Simulation summary

orthorhombic LiCs$_{2}$PS$_{4}$ (Imm2, No. 44); DD-r2SCANH with spin-orbit coupling; DD-r2SCANH minimum direct gap minus fundamental gap 0.00 eV
orthorhombic InCdPS (Pmn2$_{1}$, No. 31); DD-r2SCANH with spin-orbit coupling; DD-r2SCANH minimum direct gap minus fundamental gap 0.00 eV
orthorhombic MgGeN$_{2}$; DD-r2SCANH with spin-orbit coupling; DD-r2SCANH minimum direct gap minus fundamental gap 0.00 eV
monoclinic LiMgZn$_{3}$P$_{3}$ (lithium magnesium zinc phosphide) (Cm, No. 8); DD-r2SCANH with spin-orbit coupling; DD-r2SCANH minimum direct gap minus fundamental gap 0.25 eV
tetragonal Pb$_{2}$ThO$_{4}$ (lead thorium oxide) (I4/mmm, No. 139); DD-r2SCANH with spin-orbit coupling; DD-r2SCANH minimum direct gap minus fundamental gap 0.17 eV
rhombohedral HgSiO$_{3}$ (R$\bar{3}$, No. 148); DD-r2SCANH with spin-orbit coupling; DD-r2SCANH minimum direct gap minus fundamental gap 0.11 eV
cubic Cu$_{4}$TiTe$_{4}$ (copper titanium telluride) (P$\bar{4}$3m, No. 215); DD-r2SCANH with spin-orbit coupling; DD-r2SCANH minimum direct gap minus fundamental gap 0.14 eV
monoclinic Tl$_{4}$OF$_{2}$ (C2/m, No. 12); DD-r2SCANH with spin-orbit coupling; DD-r2SCANH minimum direct gap minus fundamental gap 0.20 eV
Cs2CaSiO4 (Pnma); DD-r2SCANH with spin-orbit coupling; DD-r2SCANH minimum direct gap minus fundamental gap 0.00 eV
BaPb(CO3)2 (Pm); DD-r2SCANH with spin-orbit coupling; DD-r2SCANH minimum direct gap minus fundamental gap 0.13 eV
orthorhombic La$_{2}$Te$_{2}$S (Cmc2$_{1}$, No. 36); DD-r2SCANH with spin-orbit coupling; DD-r2SCANH minimum direct gap minus fundamental gap 0.07 eV
monoclinic NbAgSiO$_{5}$ (Cc, No. 9); DD-r2SCANH with spin-orbit coupling; DD-r2SCANH minimum direct gap minus fundamental gap 0.05 eV
tetragonal ThNI (P4/nmm, No. 129); DD-r2SCANH with spin-orbit coupling; DD-r2SCANH minimum direct gap minus fundamental gap 0.00 eV
monoclinic CuC$_{4}$N$_{3}$ (Cc, No. 9); DD-r2SCANH with spin-orbit coupling; DD-r2SCANH minimum direct gap minus fundamental gap 0.07 eV
hexagonal CaTa$_{4}$O$_{11}$ (calcium tantalum oxide) (P6$_{3}$22, No. 182); DD-r2SCANH with spin-orbit coupling; DD-r2SCANH minimum direct gap minus fundamental gap 0.16 eV
malayaite (SnCaSiO$_{5}$); DD-r2SCANH with spin-orbit coupling; DD-r2SCANH minimum direct gap minus fundamental gap 0.12 eV
monoclinic ZnCdGe$_{2}$O$_{6}$ (P2$_{1}$/c, No. 14); DD-r2SCANH with spin-orbit coupling; DD-r2SCANH minimum direct gap minus fundamental gap 0.00 eV
CaMgSi (F-43m); DD-r2SCANH; DD-r2SCANH minimum direct gap minus fundamental gap 0.57 eV
monoclinic Na$_{3}$LuTiO$_{5}$ (sodium lutetium titanium oxide) (C2, No. 5); DD-r2SCANH with spin-orbit coupling; DD-r2SCANH minimum direct gap minus fundamental gap 0.09 eV
orthorhombic AlNaSeS (Pna2$_{1}$, No. 33); DD-r2SCANH with spin-orbit coupling; DD-r2SCANH minimum direct gap minus fundamental gap 0.08 eV
monoclinic LiNaSiO$_{3}$ (Cc, No. 9); DD-r2SCANH; DD-r2SCANH minimum direct gap minus fundamental gap 0.23 eV
NaZnP (P4/nmm); DD-r2SCANH with spin-orbit coupling; DD-r2SCANH minimum direct gap minus fundamental gap 0.00 eV
rhombohedral Ba$_{2}$PBr (R$\bar{3}$m, No. 166); DD-r2SCANH with spin-orbit coupling; DD-r2SCANH minimum direct gap minus fundamental gap 0.00 eV
Cu2CoRhO4 (P2/m); DD-r2SCANH with spin-orbit coupling; DD-r2SCANH minimum direct gap minus fundamental gap 0.12 eV